{"formula": "ordered PtTe1.5S0.5", "sg": "P-3m1", "xc": "HSE06+D3(BJ)", "cell volume per atom [Å³/atom]": 22.0}
{"formula": "barium zinc lead sulfide (BaZn2Pb3S6)", "sg": "C2/m", "xc": "DFT (r2SCAN)", "cell volume per atom [Å³/atom]": 25.5}
{"formula": "calcium sulfide (CaS3)", "sg": "P-421m", "xc": "CAM-B3LYP", "cell volume per atom [Å³/atom]": 21.3}
{"formula": "titanium chromium carbide (TiCrC2)", "sg": "R3m", "xc": "hybrid DFT (HSE06)", "cell volume per atom [Å³/atom]": 9.0}
{"formula": "scandium nickel arsenide (Sc2NiAs)", "sg": "Amm2", "case": "-3% biaxial strain in the (001) plane", "xc": "hybrid DFT (HSE06)", "cell volume per atom [Å³/atom]": 17.0}
{"formula": "Au2 Ge1 Hg1 Te4", "sg": "I-42m", "xc": "hybrid DFT (HSE06)", "cell volume per atom [Å³/atom]": 31.6}
{"formula": "Nb3Cu2Al", "sg": "P4/mmm", "xc": "DFT (r2SCAN)", "cell volume per atom [Å³/atom]": 15.4}
{"formula": "intermetallic TiFeIrIn", "sg": "F-43m", "xc": "DFT (PBEsol)", "cell volume per atom [Å³/atom]": 14.5}
{"formula": "AlAgCu4", "sg": "F-43m", "xc": "PET-OMAD-S (machine-learned potential)", "cell volume per atom [Å³/atom]": 13.0}
{"formula": "CaInAlSe4", "sg": "I-4", "xc": "DFT (PBEsol)", "cell volume per atom [Å³/atom]": 27.5}
{"formula": "ScC3O6H3", "sg": "R3m", "xc": "DFT (PBEsol)", "cell volume per atom [Å³/atom]": 8.5}
{"formula": "barium silver arsenide (Ba2AgAs)", "sg": "R3m", "xc": "DFT (PBEsol)", "cell volume per atom [Å³/atom]": 38.0}
{"formula": "intermetallic V7Mo", "sg": "I4/mmm", "xc": "HISS", "cell volume per atom [Å³/atom]": 13.1}
{"formula": "ordered Sn0.125Ge0.25Si0.625", "sg": "Pmm2", "case": "-2.4% biaxial strain in the (100) plane", "xc": "GFN1-xTB (tight binding)", "cell volume per atom [Å³/atom]": 23.1}
{"formula": "ordered Hf0.75Zr0.25O2", "sg": "P-4m2", "case": "-0.75% biaxial strain in the (100) plane", "xc": "DFT (r2SCAN)", "cell volume per atom [Å³/atom]": 11.0}
{"formula": "manganese ruthenium rhodium germanide (MnRuRhGe)", "sg": "F-43m", "xc": "HSE12", "cell volume per atom [Å³/atom]": 13.6}
{"formula": "Al1 C3 Ge2 N1 Sn1", "sg": "Pm", "xc": "PET-OMat-S (machine-learned potential)", "cell volume per atom [Å³/atom]": 13.0}
{"formula": "intermetallic InYScAl", "sg": "F-43m", "xc": "DFT (r2SCAN)", "cell volume per atom [Å³/atom]": 22.9}
{"formula": "lanthanum cobalt nickel selenide (La2CoNiSe6)", "sg": "R-3", "xc": "DFT (PBEsol)", "cell volume per atom [Å³/atom]": 20.5}
{"formula": "Ba9Te2Se", "sg": "C2/m", "xc": "BEEF-vdW", "cell volume per atom [Å³/atom]": 57.3}
{"formula": "Ga3 P1 Sb2", "sg": "P3m1", "xc": "DFT (LDA)", "cell volume per atom [Å³/atom]": 25.0}
{"formula": "cadmium gallium tin arsenide (CdGa2SnAs4)", "sg": "I-42m", "xc": "PET-MAD-S 1.6 (machine-learned potential)", "cell volume per atom [Å³/atom]": 25.5}
{"formula": "intermetallic MgAuPdZn", "sg": "F-43m", "xc": "DFT (PBEsol)", "cell volume per atom [Å³/atom]": 15.3}
{"formula": "zirconium nickel gallium antimonide (Zr2Ni2GaSb)", "sg": "I-42d", "xc": "LDA+U", "cell volume per atom [Å³/atom]": 16.8}
{"formula": "HgSnN2", "sg": "I-42d", "xc": "PET-OMat-S (machine-learned potential)", "cell volume per atom [Å³/atom]": 16.7}
{"formula": "Ag1 C3 F1 La2 O9", "sg": "P-6m2", "xc": "SevenNet-l3i5 (machine-learned potential)", "cell volume per atom [Å³/atom]": 12.8}
{"formula": "Tl2PtBr2Cl4", "sg": "I4/mmm", "xc": "WC", "cell volume per atom [Å³/atom]": 25.6}
{"formula": "intermetallic Mg3Rh2CuIn3", "sg": "P-62m", "xc": "DFT (r2SCAN)", "cell volume per atom [Å³/atom]": 17.4}
{"formula": "scandium indium nitride (Sc5InN6)", "sg": "P-3m1", "xc": "DFT (PBEsol)", "cell volume per atom [Å³/atom]": 11.4}
{"formula": "copper cadmium gallium oxide (CuCd2GaO4)", "sg": "I-42m", "xc": "DFT (r2SCAN)", "cell volume per atom [Å³/atom]": 13.9}
{"formula": "ordered Sc2Si0.5Ge0.5S", "sg": "I-4m2", "xc": "DFT (PBEsol)", "cell volume per atom [Å³/atom]": 18.5}
{"formula": "ordered Mg0.4Zn0.6S0.8Se0.2", "sg": "Imm2", "xc": "r2SCAN+rVV10", "cell volume per atom [Å³/atom]": 21.2}